Computed values

With PBEsol, we obtain for hexagonal Hf₄GeC₂P (space group P6̄m2) an elastic constant C33 of 320.5 GPa, an elastic constant C44 of 140.2 GPa, a Poisson's ratio (Hill average) of 0.229, a longitudinal speed of sound in a polycrystal of 5.370 km/s, a transverse speed of sound in a polycrystal of 3.185 km/s and an elastic Debye temperature of 424.1 K.
Calculations on Zr4Sb2AsP (space group P-3m1) with PBEsol yield an elastic constant C33 of 195.7 GPa, an elastic constant C44 of 117.7 GPa, a Poisson's ratio (Hill average) of 0.264, a longitudinal speed of sound in a polycrystal of 5.489 km/s, a transverse speed of sound in a polycrystal of 3.110 km/s and an elastic Debye temperature of 372.3 K.
With PBEsol, we obtain for LaScNi2Ga2 (space group P-3m1) an elastic constant C33 of 117.2 GPa, an elastic constant C44 of 6.62 GPa and a Poisson's ratio (Hill average) of 0.406.
With r2SCAN, we obtain for trigonal intermetallic SrCaZn₂Sn₂ (space group P3m1) (remark: doubtful: it relaxed to a cell whose proportions differ from the given one's by over 8%) an elastic constant C33 of 49.81 GPa, an elastic constant C44 of 30.98 GPa, a Poisson's ratio (Hill average) of 0.191, a longitudinal speed of sound in a polycrystal of 4.187 km/s, a transverse speed of sound in a polycrystal of 2.588 km/s and an elastic Debye temperature of 284.8 K.
Calculations on tetragonal ordered YAs₀.₂Sb₀.₈ (space group I4/mmm) with PBEsol yield an elastic constant C33 of 169.0 GPa, an elastic constant C44 of 25.38 GPa, a Poisson's ratio (Hill average) of 0.254, a longitudinal speed of sound in a polycrystal of 4.474 km/s, a transverse speed of sound in a polycrystal of 2.568 km/s and an elastic Debye temperature of 280.8 K.
Calculations on MgLa12In3 (space group P4/mmm) with PBEsol yield an elastic constant C33 of 61.38 GPa, an elastic constant C44 of 26.30 GPa and a Poisson's ratio (Hill average) of 0.277.
Calculations on hexagonal Sc₂AlN (scandium aluminum nitride) (space group P6₃/mmc) with PBEsol yield an elastic constant C33 of 230.0 GPa, an elastic constant C44 of 74.76 GPa and a Poisson's ratio (Hill average) of 0.215.
Calculations on hexagonal Sr₂NiCuP₂ (strontium nickel copper phosphide) (space group P6̄m2) with PBEsol yield an elastic constant C33 of 121.0 GPa, an elastic constant C44 of 42.54 GPa, a Poisson's ratio (Hill average) of 0.250, a longitudinal speed of sound in a polycrystal of 5.365 km/s, a transverse speed of sound in a polycrystal of 3.098 km/s and an elastic Debye temperature of 379.2 K.
With HSE06, we obtain for hexagonal intermetallic Hf₃Zr₃GaBi₂ (space group P6̄2m) an elastic constant C33 of 159.0 GPa, an elastic constant C44 of 69.77 GPa, a highest zone-centre vibration of the computed cell of 275.3 cm⁻¹, a Poisson's ratio (Hill average) of 0.265, a longitudinal speed of sound in a polycrystal of 4.299 km/s and a transverse speed of sound in a polycrystal of 2.430 km/s.
Calculations on 9R-BaGeO3 (space group R-3m) with r2SCAN yield an elastic constant C33 of 328.4 GPa, an elastic constant C44 of 53.88 GPa, a Poisson's ratio (Hill average) of 0.256, a longitudinal speed of sound in a polycrystal of 5.886 km/s, a transverse speed of sound in a polycrystal of 3.370 km/s and an elastic Debye temperature of 472.9 K.
Calculations on Ta2WMoC4 (space group P3m1) with PBEsol yield an elastic constant C33 of 861.0 GPa, an elastic constant C44 of 176.4 GPa, a Poisson's ratio (Hill average) of 0.250, a longitudinal speed of sound in a polycrystal of 6.840 km/s, a transverse speed of sound in a polycrystal of 3.948 km/s and an elastic Debye temperature of 591.5 K.
With PBEsol, we obtain for tetragonal Sc₂Co₂GeSi (space group P4mm) an elastic constant C33 of 189.3 GPa, an elastic constant C44 of 58.04 GPa, a Poisson's ratio (Hill average) of 0.266, a longitudinal speed of sound in a polycrystal of 6.235 km/s, a transverse speed of sound in a polycrystal of 3.523 km/s and an elastic Debye temperature of 472.3 K.